Calculations on CdPbSe$_{2}$ (R3m, No. 160) with SCAN (remark: doubtful: it includes the strain energy of another functional's geometry) yield a formation enthalpy of -0.51 eV atom⁻¹.

With SevenNet-l3i5 (machine-learned potential), we obtain for Se$_{3}$Sn$_{2}$Te$_{5}$W$_{2}$ (Pm, No. 6) (remark: doubtful: it includes the strain energy of another functional's geometry) a formation enthalpy of -0.12 eV atom⁻¹.

Calculations on Ru2AgCu3 (Amm2) with hybrid DFT (HSE06) yield a formation enthalpy of 0.51 eV atom⁻¹.

Calculations on Ag$_{2}$Ca$_{3}$Zn (Cmmm, No. 65) with DFT-LDA yield a formation enthalpy of -0.28 eV atom⁻¹.